Computed values

Q: What does vdW-DF give for orthorhombic PtLa4Se3 (Cmmm) (remark: doubtful: it includes the strain energy of another functional's geometry)?
A: The ΔE_f is -1.80 eV per atom.

Task: estimate the WC result for rhombohedral AuBa2P (R3m) (remark: doubtful: it includes the strain energy of another functional's geometry).
Answer: ΔE_f -0.80 eV per atom